Simulation summary

crystal & symmetry & case & theory & remark & result \\
\hline
gaseous Ni(OAc)2 & - & name: bis(acetato)nickel & ωB97M-V//ωB97X-D3(BJ) & not checked against measurements; a ground state's spin is unsure & vertical IP 10.15 eV; adiabatic ionization energy 9.06 eV; vertical EA 0.74 eV; adiabatic electron affinity 1.61 eV \\
substitutional Sn at the Ru site 4.2 Å below the Ru/Si-terminated (110) surface of CsCl-type RuSi & - & - & RPBE on rescaled rev-vdW-DF2 geometries & the same calculation in rev-vdW-DF2 missed its lab check on pure metals & energy change on replacing one ruthenium atom with tin (source: solid α-tin, sink: solid ruthenium) 4.86 eV \\
HfCl$_{4}$ adsorbed on a bare NiSi(010) slab, Pnma convention with the shortest lattice constant along b & - & molecular adsorption, coverage 0.89 nm⁻² & rev-vdW-DF2 & not checked against measurements; may include a relaxation of the slab itself; the thin slab distorts; the surface is metastable, as it has a lower form & E$_{ad}$ (negative values indicate attraction to the surface) -1.69 eV \\
cubic Al$_{3}$Lu & Pm$\bar{3}$m & 0.2 atomic percent excess aluminum & PBEsol + dilute-defect thermodynamics & the same calculation in r2SCAN missed its lab check on diffusion in compounds & E$_{a}$,eff(V_Al, 300 °C), formation plus migration 2.66 eV; Q$_{eff}$ (300 °C, Lu antisite-vacancy pair, formation + migration) 6.39 eV; apparent activation energy for interstitial-mediated diffusion at 300 °C, Al interstitial, formation plus migration 1.80 eV \\
InF$_{3}$ (01$\bar{1}$2) & - & reaction In* + 3 F* + H(Me2amd)(g) → In vacancy + InF2(Me2amd)(g) + HF(g) (Me2amd = N,N'-dimethylacetamidinate) at a top In atom (originally bonded to 6 F), surface area of 1.17 nm² per cell & HSE06-D3(BJ)//r2SCAN+rVV10 & r2SCAN+rVV10 missed its lab check on which materials etch & energy of the overall reaction per atom removed 4.05 eV \\
bare Mo(110) versus amorphous HfO2 with 6.7 OH per nm² & - & initial uptake of tetrakis(dimethylamido)hafnium after the inhibitor pyridine (100 Pa; a full layer wherever it stays), precursor at 10 Pa & transition-state theory on r2SCAN+rVV10 (no better than guessing on published processes) & this method missed its lab check on sticking probabilities; first steps on ideal surfaces, not a film's selectivity; one patch of a glass that a learned potential made; this approach missed its lab check on selectivity & log10 uptake rate on Mo(110) minus log10 uptake rate on HfO$_{2}$ at 150 °C -26.1; log10 uptake rate on Mo(110) minus log10 uptake rate on HfO$_{2}$ at 250 °C -23.0; log10 uptake rate on Mo(110) minus log10 uptake rate on HfO$_{2}$ at 350 °C -20.9 \\
rutile OsO$_{2}$ & - & r2SCAN-relaxed structure & HSE06 + Boltzmann transport with a constant mean free path & the same calculation in r2SCAN missed its lab check & effective carrier density derived from the magnitude of the averaged Hall coefficient at 295 K 1.25 ×10²² cm⁻³; Hall-effect mobility at 295 K per nm of carrier mean free path 2.46 cm² V⁻¹ s⁻¹ \\
wurtzite AlN & P63mc & Al on N's site, charge -1, spin 1/2, about Cs symmetry, nucleus: Al with 3 N at 1.91 to 1.92 Å and 1 Al at 2.27 Å, 2.27 Å from the atom with the most spin & r2SCAN on HSE06 geometries & the isotropic part lacks core polarization & isotropic ²⁷Al HFCC -25.5 MHz; axial part b of the aluminum-27 hyperfine interaction (A∥ = A$_{iso}$ + 2b) -1.34 MHz \\
adsorbed copper cluster of 6 atoms on clean TiC(100) & - & lowest in energy among the heaped or upright isomers & r2SCAN+rVV10 & - & d$_{min}$(Cu-Cu) in the cluster 2.35 Å; nearest-neighbor distance to a surface C atom 1.91 Å; net Bader charge of the cluster 0.31 e; net spin magnetization of the cluster by Hirshfeld partitioning 0.0 Bohr magnetons; adhesion energy relative to the free cluster frozen in its supported geometry (positive = bound) 9.66 eV \\
amorphous In-Ga-Zn oxide (In:Ga:Zn = 2:1:1) & - & O atom (neighbours Ga at 1.84 Å (which has 4 O), Zn at 2.01 Å (4 O), In at 2.10 Å (5 O); 2.46 Å from the defect) at an O vacancy (charge +2; the missing O was bonded to 2 In and 1 Zn; nearest metals In at 2.2 Å, Zn at 2.4 Å, In at 2.4 Å, In at 3.1 Å and Zn at 3.2 Å), 1 eV broadening, energy scale calibrated to ZnO's measured peak & r2SCAN with half a core hole & such values missed their lab check; a learned potential made the glass & O K-edge absorption onset at a cross section of 0.25 Mb 531.46 eV; intensity-weighted mean energy of the O K-edge absorption (528–548 eV) 538.46 eV; energy of the 1st of 3 peaks in the oxygen K-edge X-ray absorption spectrum 535.1 eV; photon energy of O K-edge absorption peak 2 of 3 539.9 eV; energy of the 3rd of 3 peaks in the O K-edge XAS spectrum 543.2 eV \\
gaseous ScCl3(CO) & - & name: carbonyltrichloroscandium & B2GP-PLYP-D3(BJ)//ωB97X-D3(BJ) & not checked against measurements & vertical IP 11.19 eV; adiabatic ionization energy 10.60 eV; vertical EA 0.99 eV; adiabatic electron affinity 1.85 eV; negative-ion vertical detachment energy 2.48 eV \\
cubic Ti$_{2}$C & Fd$\bar{3}$m & r2SCAN-relaxed structure & PBEsol + Boltzmann transport with a constant mean free path & not checked against measurements & [ρ(B) − ρ(0)]/ρ(0) (orbital, B ⊥ J, mean of three axes, Bλ = 100 T nm) 0.95 %; [ρ(B) − ρ(0)]/ρ(0) (orbital, B ⊥ J, mean of three axes, Bλ = 1000 T nm) 32 %; longitudinal orbital MR (three-axis average, field × mean free path = 100 T nm) 0.27 %; longitudinal orbital MR (three-axis average, field × mean free path = 1000 T nm) 6.3 % \\
gas-phase dissociative electron attachment e⁻ + PH2(OEt) → PH2⁻ + OEt & - & - & ωB97M-V//ωB97X-D3(BJ) & not checked against measurements; a structure keeps a stray imaginary mode & thermodynamic threshold energy at 0 K 2.14 eV \\
the product complex of the gas-phase ligand exchange RuF5 + SiH2Cl2 → RuClF4 + SiH2ClF & - & quartet & r2SCAN-D4//ωB97X-D3(BJ) & not checked against measurements & enthalpy at 298 K with respect to the infinitely separated reactants -141.8 kJ mol⁻¹ \\
monoclinic HfZrO$_{4}$ & Pc & Cu$_\text{Hf}$, polar orthorhombic phase, Hf and Zr in alternate (001) planes, charge -1, spin 1, about C1 symmetry, nucleus: O with 1 Cu at 2.01 Å, 1 Hf at 2.04 Å and 1 Zr at 2.16 Å, 2.01 Å from the atom with the most spin, mean of 2 alike & r2SCAN on HSE06 geometries & - & ¹⁷O quadrupolar coupling constant C$_{Q}$ -4.42 MHz; spin density integrated over the atom's Voronoi cell 0.166 electrons \\
otherwise H-terminated Si(110) & - & reaction GeCl2(g) → GeCl2* (addition to dangling bonds; the Ge atom bridges the two sites) at two bonded surface atoms (bare Si and bare Si), A = 1.25 nm² per surface cell & HSE06-D3(BJ)//r2SCAN+rVV10 with a CCSD(T) cluster correction & r2SCAN+rVV10 missed its lab check on barriers; a barrierless path may exist; a lower path may exist & activation energy from the adsorbed state 0.12 eV; transition state energy with respect to the isolated reactants -0.72 eV; backward reaction barrier 0.69 eV \\
polar orthorhombic (Pca21) ZrO$_{2}$ with Y on 6.25% of the cation sites and compensating vacancies on 1.56% of the O sites & - & ε$_{biax}$ = -1%, (111) film, one Zr$_{30}$Y$_{2}$O$_{63}$ SQS, monodomain, axes: 1 long, 3 along P (P = 0 in fluorite) & r2SCAN+rVV10 & not checked against measurements & e$_{33}$ -1.67 C/m2; e$_{31}$ -1.00 C/m2; e$_{32}$ -1.81 C/m2; e$_{15}$ -0.12 C/m2; e$_{24}$ 0.73 C/m2 \\
gas-phase reaction Mo(OiPr)5 → Mo(OiPr)4 + OiPr & - & - & a collision-limit estimate on r2SCAN-D4//PBE0-D3(BJ) & not checked against measurements; a ground state's spin is unsure & upper limit of log10 k∞ (k∞ in s⁻¹) at 200 °C -14.5; upper limit of log10 k∞ (k∞ in s⁻¹) at 300 °C -8.4; upper limit of log10 k∞ (k∞ in s⁻¹) at 400 °C -4.0 \\
slab model of the orthorhombic Pca21 ZrO$_{2}$ (011) surface (free-standing, 8 cation layers) & - & polar direction [001], 1×2 periodicity, adsorbed F⁻ (positive face) and F substituting for lattice O (negative face), each at 1 per 76 Å² cell & r2SCAN+rVV10 & the same calculation in HSE06 missed its lab check; it may have no barrier to the lower form; only metastable; the k-mesh can miss a band edge & ionization energy from the bulk VBM at the positive polar surface 7.61 eV; bulk-referenced IP on the negative side of the polarization 7.42 eV \\
gas-phase reaction RuO2 → RuO + O & - & - & ωB97M-V//PBE0-D3(BJ) & not checked against measurements; spin-orbit coupling is treated only roughly & bond dissociation energy at 298 K (as an enthalpy) 514.5 kJ mol⁻¹; free energy change ΔG for the reaction at 298 K, 1 bar 475 kJ mol⁻¹; free energy change ΔG for the reaction at 500 K, 1 bar 447 kJ mol⁻¹; free energy change ΔG for the reaction at 700 K, 1 bar 418 kJ mol⁻¹ \\
gas-phase electron-impact dissociative ionization e + CHF=CF → F⁺ + C$_{2}$HF + 2e & - & parent molecule: 1,2-difluorovinyl radical & ωB97M-V//ωB97X-D3(BJ) & not checked against measurements & thermodynamic threshold energy at 0 K 19.80 eV \\
α-cristobalite SiO2(101) with 2.4 OSiMe3 and 2.4 OH per nm² & - & surface Si atom (bonded to O and 3 C; 1.4 Å below the surface's top heavy atom; one of 4 alike) & r2SCAN+rVV10 & one of several forms of this termination & d(Si–O) 1.67 Å; d(Si–C) 1.86 Å \\
Al substituting for Co at the coincidence interface of Si-terminated CoSi2(111) with two sheets of graphene & - & one solute atom per 1.10 nm², matched at 3:7 surface cells, rotated by 10.9°, graphene strained by 0.1% and 0.1% & RPBE+D4 & not checked against measurements; an idealized interface, with no sites tried inside the graphene & lowest segregation energy, referenced to a substitutional site in bulk CoSi$_{2}$ (negative values favour segregation) -1.81 eV \\
bare Pt(111) & - & reaction Hf(NMe2)4 → Hf(NMe2)3* + NMe2* (dissociative adsorption), 1.07 nm² cell & rev-vdW-DF2//r2SCAN+rVV10 & r2SCAN+rVV10 missed its lab check on barriers; a higher saddle may lie on the way; crowded by its periodic images; its electronic state is in doubt; the saddle covers only a later part of the step & activation energy from the adsorbed state 0.93 eV; transition state energy with respect to the isolated reactants -2.56 eV; backward reaction barrier 0.06 eV \\